Formula & Space group & Functional & Real part of the dielectric constant at a wavelength of 633 nm & Imaginary part of the dielectric function at 633 nm \\
\hline
CaRhBi$_2$ & Cmcm, orthorhombic & r²SCAN+rVV10 & 3.3 & 16 \\
AgAu$_2$Zn & Cmmm, orthorhombic & r²SCAN & -16 & 6.7 \\
Sc3Hf4TaN8 & R-3m & r²SCAN & -11 & 2.0 \\
BaYB$_{12}$ & Fm$\bar{3}$m, cubic & r²SCAN & 4.8 & 1.1 \\